Simulation summary

| formula | symmetry | system | functional | conduction band minimum below the vacuum level [eV] |
|---|---|---|---|---|
| GaAl₃N₄ | P3m1 | (112̄0)-oriented surface, t_film = 7.8 Å | revPBE | 2.91 |
| RbGaF₄ | - | (100) film, slab thickness of about 7 Å, indexed in the ordered cell, F atoms nearest the surface replaced with Cl | GGA-PBE | 2.79 |
| MgF₂ | - | (100) film, roughly 9 Å in thickness, outermost F sites occupied by Cl | HSE06@PBE | 3.54 |
| thortveitite (Sc2Si2O7) | C2/m | (110) surface, 5.1 Å film | LDA | 3.69 |